tetragonal MgLuNO in P4/mmm | GGA-PBEsol | cell volume per atom 11.8 Å^3/atom
tetragonal Ti2W2N3 in I4/mmm | OFR2 | cell volume per atom 10.6 Å^3/atom